Simulation summary

compound, system, functional, remark, shortest distance from the molecule's O to an inhibitor's H [Å], height of the precursor's Ru above the undisturbed layer's top heavy atom [Å], net Bader charge of the adsorbed molecule [e]
pristine Ru(0001), "RuO4 adsorbed on a full inhibitor layer of 1,3-dimethylimidazol-2-ylidene (bound by IMe → C5H7N2* + ½ H2; 3.8 per nm²), supercell area of 1.57 nm²", r2SCAN+rVV10, "the adsorbed precursor is ionized, so this holds only at about one per cell", 2.08, 1.7, -0.98